First-principles data

Compound & Space group & System & Theory & Remark & Result \\
\hline
CaMnSiS4 & Pmn2_1 & - & r2SCAN & - & mean atomic volume 25.4 Å^3/atom \\
Fe10Co3Si11 & P3 & (0001) surface & r2SCAN & - & γ_surf 2.28 J m⁻² \\
Pt6AsS11 & P2/m & - & r2SCAN & without scattering by electrons & κL (avg., isotopically pure, 300 K, r2SCAN-BTE) 30.81 W/m-K \\
Ge4WO11 & P-1 & - & r2SCAN & - & E_form -1.90 eV per atom \\
HgIn2Se4 & P-42m & temperature: 600, bands: hse06, carriers: holes, doping: 19 & r²SCAN's bands fitted to HSE06's (with spin-orbit coupling) & - & Eg of the adopted band structure in HSE06 with spin-orbit interaction 1.39 eV \\
Th3Pd5-type Y3Si5 & - & - & r2SCAN & - & width of the spectral range with hyperbolic behavior 0.00 eV; C* value in CIELAB colour space 3; CIE L* 79; colour coordinate a* 2; CIE 1976 colour parameter b* -2; plasma energy (minimum over polarisation directions) 3.10 eV \\
RuRhAl5Si & P-6m2 & - & r2SCAN & - & compression modulus 156 GPa \\
Al2PSe & P-3m1 & (0001) slab & r²SCAN+rVV10 & - & γ_surf 0.12 J m⁻² \\